Crystal; Method; Remark; Adsorption energy relative to the free atom (negative = bound) [eV]
Mn/Al(111) (single adatom, 3% biaxial compression); r2SCAN+rVV10; this method missed its lab check on metal adatoms; -1.925
isolated Pd adatom on a 1T-SnS₂ monolayer; r2SCAN+rVV10; this method missed its lab check on metal adatoms; -3.589